Simulation summary

When an arsenic-for-sulfur substitution in YPS (No. 62) (site 4c at 0.49 0.25 0.69) is calculated with HSE06, the transition level ε(+/0) measured from the VBM is 0.14 eV, the transition level ε(+/0) measured down from the CBM is 0.76 eV, the transition level ε(0/−) measured from the VBM is 0.55 eV and the transition level ε(0/−) measured down from the CBM is 0.35 eV.
We ran r²SCAN with HSE06 band edges on an iron-for-gallium substitution in InGa₃O₆ (No. 2) (site 2i at 0.42 0.69 0.82) and found that its transition level ε(2+/+) measured from the VBM is 0.80 eV, its transition level ε(2+/+) measured down from the CBM is 2.96 eV, its transition level ε(+/0) measured from the VBM is 1.28 eV and its transition level ε(+/0) measured down from the CBM is 2.48 eV.
We ran r²SCAN with HSE06 band edges on C vacancy in Y4C7 (P21/c) (site 2a at 0 0 0) and found that its transition level ε(3+/2+) measured from the VBM is 0.03 eV, its transition level ε(3+/2+) measured down from the CBM is 0.27 eV, its transition level ε(2+/+) measured from the VBM is 0.29 eV, its transition level ε(2+/+) measured down from the CBM is 0.01 eV, its transition level ε(+/0) measured from the VBM is 0.30 eV and its transition level ε(+/0) measured down from the CBM is 0.00 eV.
We ran HSE06 on a fluorine-on-oxygen antisite defect in fluoborite (Mg₃(BO₃)F₃) and found that its transition level ε(+/−) measured from the VBM is 5.28 eV and its transition level ε(+/−) measured down from the CBM is 2.31 eV.
When a selenium-for-phosphorus substitution in ZnP₄ (No. 92) (site 8b at 0.01 0.9 0.13) is calculated with r²SCAN with HSE06 band edges (remark: further charges may be stable), the transition level ε(+/−) measured from the VBM is 1.11 eV and the transition level ε(+/−) measured down from the CBM is 0.44 eV.
We ran PBE0 on an yttrium-for-zirconium substitution complexed with an yttrium-for-zirconium substitution in HfZrO₄ (No. 7) (an ordered alloy) (remark: the host may rearrange around Y_Zr–Y_Zr(+1)) and found that its transition level ε(+/0) measured from the VBM is 0.97 eV.
We ran r²SCAN with HSE06 band edges on a beryllium-for-boron substitution in Ba₂(BO₃)Br (No. 164) (remark: further charges may be stable) and found that its transition level ε(0/−) measured from the VBM is 1.36 eV and its transition level ε(0/−) measured down from the CBM is 3.53 eV.
When a gallium-for-germanium substitution in β-GeSe₂ (No. 14) (site 4e at 0.33 0.69 0.23) is calculated with r²SCAN+rVV10 with HSE06 band edges, the transition level ε(0/−) measured from the VBM is 0.61 eV and the transition level ε(0/−) measured down from the CBM is 1.82 eV.
We ran r²SCAN on Zn on Y's site in cubic Y2O3 (Ia-3) and found that its transition level ε(0/−) measured from the VBM is 0.45 eV.
We ran r²SCAN with HSE06 band edges on an iodine-for-selenium substitution in FeSbSe (No. 14) and found that its transition level ε(+/0) measured from the VBM is 0.75 eV and its transition level ε(+/0) measured down from the CBM is 0.42 eV.
We ran r²SCAN+rVV10 with HSE06 band edges on an interstitial hydrogen atom in Ba₂SrAs₄ (No. 43) (remark: further charges may be stable) and found that its transition level ε(+/−) measured from the VBM is 0.74 eV and its transition level ε(+/−) measured down from the CBM is 0.44 eV.
When a chlorine-for-sulfur substitution in AgCuS (No. 62) is calculated with HSE06, the transition level ε(+/−) measured from the VBM is 0.85 eV and the transition level ε(+/−) measured down from the CBM is 0.37 eV.
We ran HSE06 on a cadmium vacancy defect in CdZnTe₂ (No. 115) (remark: further charges may be stable) and found that its transition level ε(2+/0) measured from the VBM is 0.05 eV, its transition level ε(2+/0) measured down from the CBM is 1.77 eV, its transition level ε(0/−) measured from the VBM is 0.41 eV, its transition level ε(0/−) measured down from the CBM is 1.41 eV, its transition level ε(−/2−) measured from the VBM is 0.53 eV and its transition level ε(−/2−) measured down from the CBM is 1.29 eV.
When S vacancy in hexagonal Y2O2S (P-3m1) is calculated with r²SCAN with HSE06 band edges (remark: further charges may be stable), the transition level ε(2+/+) measured from the VBM is 2.08 eV, the transition level ε(2+/+) measured down from the CBM is 2.05 eV, the transition level ε(+/0) measured from the VBM is 2.98 eV and the transition level ε(+/0) measured down from the CBM is 1.16 eV.
We ran PBE0 on an interstitial hydrogen atom complexed with a silicon vacancy defect in Si₂N₂O (No. 36) (remark: the host may rearrange around v_Si–H_i(-1)) and found that its transition level ε(−/2−) measured from the VBM is 3.47 eV.
When Te on Bi's site in Ca5Bi3F (I4/mcm) (site 8h at 0.34 0.84 0) is calculated with HSE06, the transition level ε(+/0) measured from the VBM is 0.42 eV and the transition level ε(+/0) measured down from the CBM is 0.00 eV.